Simulation summary

DFT-r2SCAN predicts that Ti2TaOs in P4/mmm has an energy of formation of -0.4 eV per atom.

OFR2 gives LaRu12B6 in R-3m (remark: doubtful: it includes the strain energy of another functional's geometry) an energy of formation of -0.3 eV per atom.

r2SCAN+D3(BJ)-ATM gives Ti2VRuN4 in P-6m2 an energy of formation of -1.0 eV per atom.

PBEsol+D3(BJ) predicts that Al4SnSiS2 in I-4 (remark: doubtful: it includes the strain energy of another functional's geometry) has an energy of formation of -0.3 eV per atom.

DFT-PBEsol predicts that Cu2HgGa2S5 in Cm has an energy of formation of -0.5 eV per atom.

DFT (LDA) predicts that AlNb2Mo in Fm-3m has an energy of formation of -0.1 eV per atom.

SevenNet-l3i5 (machine-learned potential) predicts that Fe3Co3Ni in I4mm (remark: doubtful: it relaxed to a cell whose proportions differ from the given one's by over 8%) has an energy of formation of 0.0 eV per atom.

MACE-MPA-0 (machine-learned potential) gives SmNaO2 in R-3m an energy of formation of -2.7 eV per atom.

vdW-DF2 predicts that Ga4GeSb2Se in I-42m has an energy of formation of -0.2 eV per atom.

DFT (LDA) gives Co4PdFe in Pmm2 an energy of formation of 0.1 eV per atom.

PET-OMat-S (machine-learned potential) predicts that MoCu8 in I4/mmm (remark: doubtful: the cells may differ in a second way, such as a distortion that only some of them made, so their differences needn't come from the stated change) has an energy of formation of 0.2 eV per atom.

SevenNet-0 (machine-learned potential) gives CrSi2 in Fddd an energy of formation of -0.4 eV per atom. In experiments on CrSi2 (P6222), the formation enthalpy is -23.1 kcal/mol (298 K).